Simulation summary

| formula | space group | system | method | remark | result | experiment |
|---|---|---|---|---|---|---|
| Li6Cu4Be5Sn4SiS20 | I-4 | (310) surface | DFT-r2SCAN | may be polar | surface energy 0.67 J m⁻² | - |
| La2Se3 | I-42d | - | DFT-HSE06 | - | theoretical fundamental gap including spin–orbit effects 2.23 eV | La2Se3 (I-43d): band gap = 2.3 eV |
| SrSeO3 | P2_1/m | - | r²SCAN+rVV10 | - | shear modulus G 33 GPa; modulus of elasticity 85 GPa | - |
| Li2SnTeO6 | Pnn2 | - | r²SCAN+rVV10 | - | formation energy from the elements -1.81 eV/atom | - |
| Cs2K | P4_2/mnm | - | DFT-r2SCAN | - | formation energy from the elements 0.01 eV/atom | - |
| TlIn(BO3)2 | R-3 | - | G0W0@r²SCAN | - | theoretical Eg^QP (G₀W₀) 3.87 eV | - |
| Na2SeS4 | C2/c | - | HSE06+D3 | - | magnetization M 0.00 μ_B/atom | - |
| Ti2VMo2Rh3C4 | P6_3/mmc | - | DFT-r2SCAN | - | density 8.40 g/cm^3; E_compound − E_competing phases 112 meV per atom; cohesive energy per atom 6.47 eV/atom; electronic density of states at the Fermi level N(EF) 0.55 per eV per atom | - |
| NaLiMg2Zn4Ga2O10 | P21 | - | DFT-r2SCAN | - | magnetization M 0.00 μ_B/atom | - |
| Sc2BiSe | R-3m | - | DFT-r2SCAN | - | formation energy from the elements -1.29 eV/atom | - |
| La2GeTe | R-3m | - | DFT-r2SCAN | - | shear modulus G 33 GPa; modulus of elasticity 83 GPa | - |
| TaW7C8 | P-6m2 | - | DFT-r2SCAN | - | compression modulus 389 GPa | - |
| Mn23B6 | Fm-3m | - | DFT-r2SCAN | - | shear modulus G 99 GPa; modulus of elasticity 225 GPa | - |
| Ta4PtC3 | P6_3/mmc | rich: C | DFT-r2SCAN | - | E_surf for the lowest-energy termination of the most easily formed face in the C-rich limit 2.08 J m⁻²; WF of the most easily formed facet in its most stable termination at the carbon-rich chemical potential limit 3.94 eV | - |
| In4N3 | I-4m2 | - | r²SCAN+rVV10 | - | magnetization M 0.00 μ_B/atom | - |
| Na12Mg2In8Ge2Se5S19 | Pm | neutral V_In, In-rich limit | DFT-r2SCAN | - | energy of formation 4.26 eV | - |
| La2O | P4/mmm | - | DFT-r2SCAN | - | shear modulus G 29 GPa; modulus of elasticity 77 GPa | - |
| (112)-oriented AcSi2 surface | I4_1/amd | - | r²SCAN+rVV10 | - | work function φ 3.50 eV | - |
| NaRhSeS | R3m | - | DFT-HSE06 | - | theoretical min. direct gap 2.04 eV; theoretical fundamental gap including spin–orbit effects 1.80 eV | - |
| Cd3ZnS4 | P-43m | - | DD-r²SCANH with spin-orbit coupling | - | theoretical energy gap 2.81 eV | - |
| Na2SrLa2CdTe2O12 | P1 | - | DFT-r2SCAN | - | magnetization M 0.00 μ_B/atom | - |
| D022 VNi3 | - | - | DFT-r2SCAN | - | density 8.68 g/cm^3; E_compound − E_competing phases -47 meV per atom; cohesive energy per atom 4.88 eV/atom; electronic density of states at the Fermi level N(EF) 0.55 per eV per atom | - |
| Ta2VC3 | C2/m | - | DFT-r2SCAN | - | cell volume per atom 10.5 Å3/atom | - |
| HfNbO3N | P-1 | - | DFT-r2SCAN | - | density 8.26 g/cm^3; E_compound − E_competing phases 63 meV per atom; cohesive energy per atom 7.18 eV/atom | - |